Calculated properties

## extra La atom in amorphous hydrogenated SiC (SiC:H) containing 42% H, +1 charge state, Fermi level at the middle of the gap, averaged over supercells using the most stable site in each
r2SCAN results
remark: not checked against measurements; the glass is a bond-switching model
solution energy with bulk lanthanum as the reference state: 0.27 eV
incorporation energy relative to an isolated La atom: -3.66 eV